Relaxed structures from a DFT study of Hf on Si's site next to interstitial O in SiO2 (P3221)

They can include metastable forms and reference structures, such as a clean host or a free molecule. Learned potentials proposed many of the starting structures, and made any amorphous part.

A periodic cell (HfO97Si47, charge -1, net moment 1 μB), relaxed in r2SCAN:
145
Lattice="-12.2978 4.2601 0 -2.4596 -12.7802 0 7.3787 4.2601 10.8319" pbc="T T T"
Si -3.611 -6.254 0.02
Si -10.995 -1.978 0.014
Si -8.542 2.258 0.029
Si -8.56 -6.183 0.104
O -11.985 -6.202 0.462
O -4.615 -10.268 0.61
O -4.554 -1.75 0.609
O -9.512 -1.695 0.571
O -11.993 2.436 0.629
O -7.088 -5.951 0.72
O -2.158 -6.01 0.672
O -7.093 2.516 0.689
O -7.019 -2.481 1.032
O -2.162 -11.026 1.161
O -4.624 -6.754 1.174
O -11.988 -2.489 1.184
O -2.144 -2.538 1.159
O -9.545 1.718 1.179
O -4.608 1.827 1.204
O -9.557 -6.706 1.262
Si -8.478 -2.273 1.688
Si -3.622 -10.752 1.791
Si -11.097 -6.622 1.751
Si -6.068 -6.497 1.845
Si -1.143 -6.489 1.844
Si -3.595 -2.257 1.807
Si -11.012 1.933 1.816
Si -6.068 2.045 1.845
O -8.973 -3.687 2.225
O -11.553 -8.059 2.347
O -6.591 -7.889 2.467
O -1.634 -7.894 2.469
O 0.776 -3.694 2.492
O -4.141 -3.618 2.479
O -6.535 0.658 2.501
O -1.683 0.655 2.456
O -3.554 -9.611 2.93
O -11.301 -5.532 2.896
O -8.329 -1.17 2.861
O -5.965 -5.412 3.031
O -1.126 -5.372 3.007
O 1.316 -1.207 2.981
O -3.536 -1.117 2.952
O -6.02 3.167 3.006
Si -7.531 -8.478 3.643
Si -2.578 -8.522 3.619
Si -7.504 -0.022 3.6
Si -2.634 0.044 3.61
Si -10.005 4.188 3.572
Si -5.047 -4.251 3.661
Si -0.217 -4.207 3.674
Hf -10.232 -4.102 3.687
O -10.586 -2.084 3.739
O -1.179 -2.972 4.127
O -8.499 1.078 4.242
O 1.381 1.086 4.221
O -3.583 1.198 4.22
O -3.482 -7.358 4.274
O -8.458 -7.325 4.274
O -5.999 -3.125 4.306
O -9.061 3.587 4.739
O -1.708 -9.223 4.775
O -4.107 -4.869 4.822
O -6.597 -0.619 4.797
O -1.744 -0.538 4.827
O -4.138 3.681 4.812
O 0.602 -7.619 4.928
O -8.983 -4.836 4.99
O 0.498 -4.656 5.043
Si -3.538 -6.247 5.446
Si 1.177 -6.123 5.435
Si -1.207 -1.958 5.386
Si -8.574 2.201 5.402
Si 1.33 2.193 5.396
Si -3.62 2.279 5.422
Si -8.466 -6.252 5.493
Si -6.107 -2.001 5.462
O -9.575 -1.753 6.022
O 0.252 -1.727 6.036
O 2.804 2.396 6.031
O -6.965 -6.113 6.065
O -2.087 -5.958 6.069
O -4.654 -1.749 6.115
O -7.117 2.446 6.053
O -2.153 2.48 6.062
O -4.511 -6.804 6.62
O -7.126 -2.485 6.611
O -2.189 -2.509 6.551
O 2.697 -2.533 6.558
O 0.323 1.699 6.565
O -4.63 1.758 6.571
O -6.994 5.97 6.652
O 0.414 -6.308 6.94
Si -5.984 -6.604 7.239
Si -3.622 -2.258 7.246
Si -8.615 -2.237 7.205
Si 1.242 -2.248 7.204
Si -6.094 1.98 7.211
Si -1.12 2.005 7.217
Si 3.815 1.955 7.22
Si -1.128 -6.348 7.322
O 3.331 0.552 7.849
O 3.199 -7.876 7.893
O -1.624 -7.793 7.867
O -4.147 -3.633 7.908
O 0.67 -3.568 7.911
O -6.599 0.598 7.866
O -1.657 0.656 7.916
O -4.075 4.798 7.874
O 1.37 -1.109 8.35
O -1.004 3.167 8.333
O -5.956 -5.491 8.403
O 3.763 -5.37 8.372
O -3.513 -1.131 8.397
O -6.024 3.11 8.365
O 3.823 3.093 8.372
O -1.317 -5.263 8.52
Si 2.277 -8.53 9.037
Si -5.09 -4.296 9.041
Si -7.556 -0.012 9.017
Si 2.342 -0.003 8.995
Si -5.08 4.244 9.014
Si -0.092 4.321 9
Si -0.238 -4.201 9.083
Si -2.612 0.029 9.059
O -6.136 -3.209 9.618
O 1.456 1.213 9.565
O -6.017 5.41 9.617
O 1.326 -7.427 9.728
O 3.849 -3.109 9.686
O -3.581 1.166 9.671
O -1.065 5.413 9.684
O -1.107 -3.043 9.783
O 0.873 3.706 10.142
O -4.171 -4.877 10.236
O 0.753 -4.882 10.168
O -6.618 -0.671 10.156
O 3.223 -0.621 10.203
O 5.688 3.623 10.192
O -4.194 3.651 10.223
O -1.699 -0.559 10.252
Si 1.288 -6.249 10.829
Si -6.119 -2.074 10.768
Si 6.22 2.236 10.816
Si 1.381 2.306 10.752
